DFT (PBE) run on CoAuZn2 (space group P4/mmm, no. 123) (remark: without LO-TO splitting) finished: highest Γ-point phonon frequency = 217 cm⁻¹